DFT results

CsIF6 (No. 148), -1% biaxial strain parallel to (10-10); vdW-DF3-opt2; strain-induced change in total energy 0.686 meV/atom; mean in-plane stress σ_∥ (positive = tensile) -0.419 GPa
W4SeTe7 (Cm), +1.6% uniaxial strain along [001], other dimensions held; r2SCAN+rVV10; strain-induced change in total energy 2.813 meV/atom; uniaxial normal stress (compression negative) 2.208 GPa
SrIn2O4 (Pnma), -3% biaxial strain in the (010) plane, other dimensions held; DFT-r2SCAN (remark: doubtful: two programs disagree under PBEsol); strain-induced change in total energy 26.06 meV/atom
InAlPAs (No. 25), -3.6% equibiaxial strain in (010), other strain components zero; BEEF-vdW; strain-induced change in total energy 33.02 meV/atom; mean in-plane stress σ_∥ (positive = tensile) -6.304 GPa
Ag3SiF7 (Cm), +4.5% biaxial strain in the (100) plane, other dimensions held; DFT-PBEsol; strain-induced change in total energy 14.06 meV/atom; mean in-plane stress σ_∥ (positive = tensile) 2.718 GPa
CdIn2GeSbAs3 (Cm), -0.75% uniaxial strain along [010]; DFT-r2SCAN; strain-induced change in total energy 0.356 meV/atom; uniaxial normal stress (compression negative) -0.533 GPa
RbPtO6I (No. 149), -0.8% biaxial strain parallel to (11-20); PET-OMat-S (machine-learned potential); strain-induced change in total energy 0.570 meV/atom; mean in-plane stress σ_∥ (positive = tensile) -0.695 GPa
Sr2Lu2Cu2Se3S3 (No. 8), -1.5% [010] uniaxial strain; DFT-PBEsol; strain-induced change in total energy 1.829 meV/atom; uniaxial normal stress (compression negative) -1.817 GPa
Rb3BAs2 (C2/c), +3.6% shear strain between [001] and [010]; SevenNet-0 (machine-learned potential) (remark: doubtful: it relaxed to a cell whose proportions differ from the given one's by over 8%); strain-induced change in total energy 0.770 meV/atom; shear stress τ 0.187 GPa
Ca2LaNbO6 (R3), -2% biaxial strain in the (0001) plane; MACE-MPA-0 (machine-learned potential); strain-induced change in total energy 8.331 meV/atom; mean in-plane stress σ_∥ (positive = tensile) -4.555 GPa
Mg2PbS3 (No. 164), -1% biaxial strain parallel to (0001); PET-OMAD-S (machine-learned potential); strain-induced change in total energy 1.619 meV/atom; mean in-plane stress σ_∥ (positive = tensile) -1.300 GPa
IrIn6 (P4/mmm), -3% biaxial strain in the (001) plane, other dimensions held; PET-OMAD-S (machine-learned potential); strain-induced change in total energy 21.55 meV/atom; mean in-plane stress σ_∥ (positive = tensile) -5.156 GPa
NiAs-type SnCu, [0001], [11-20] shear strain component = +4.5%; PET-OMAD-S (machine-learned potential); strain-induced change in total energy 5.408 meV/atom; shear stress τ 2.133 GPa
Ga2SeTe2 (No. 44), +3% equibiaxial strain in (001), other strain components zero; DFT-r2SCAN; strain-induced change in total energy 12.31 meV/atom; mean in-plane stress σ_∥ (positive = tensile) 2.010 GPa
Pt3RhCu2Al6 (I4mm), +2% biaxial strain in the (001) plane; PET-OMat-S (machine-learned potential); strain-induced change in total energy 4.892 meV/atom; mean in-plane stress σ_∥ (positive = tensile) 2.715 GPa
TiS (No. 194), -1.6% biaxial strain parallel to (10-10); MACE-MPA-0 (machine-learned potential); strain-induced change in total energy 8.217 meV/atom; mean in-plane stress σ_∥ (positive = tensile) -5.572 GPa
cubic TiS2, -0.75% biaxial strain parallel to (110); PBEsol0; strain-induced change in total energy 1.046 meV/atom; mean in-plane stress σ_∥ (positive = tensile) -1.123 GPa
InPS4 (No. 82), +1.5% [001] uniaxial strain; DFT-PBEsol; strain-induced change in total energy 0.240 meV/atom; uniaxial normal stress (compression negative) 0.225 GPa
ordered Hg0.5Mg0.5Se (No. 26), +1.2% biaxial strain parallel to (001); MS2; strain-induced change in total energy 1.950 meV/atom; mean in-plane stress σ_∥ (positive = tensile) 0.950 GPa
CdZn3S3Te (No. 8), -1.5% [100] uniaxial strain; DFT-PBEsol; strain-induced change in total energy 1.079 meV/atom; uniaxial normal stress (compression negative) -1.014 GPa
MgHgBeS3 (No. 44), -4.5% biaxial strain parallel to (001); r2SCAN+rVV10; strain-induced change in total energy 22.34 meV/atom; mean in-plane stress σ_∥ (positive = tensile) -4.089 GPa
rock-salt CdS, -0.5% [111] uniaxial strain; DFT-r2SCAN; strain-induced change in total energy 0.218 meV/atom; uniaxial normal stress (compression negative) -0.480 GPa
Co2NiSi3P6 (No. 5), +1.2% biaxial strain parallel to (010); SevenNet-0 (machine-learned potential) (remark: doubtful: it relaxed to a cell whose proportions differ from the given one's by over 8%); strain-induced change in total energy 1.929 meV/atom; mean in-plane stress σ_∥ (positive = tensile) 1.635 GPa
AgAlO2 (P63/mmc), +3% uniaxial strain along [0001]; DFT (LDA); strain-induced change in total energy 14.66 meV/atom; uniaxial normal stress (compression negative) 14.19 GPa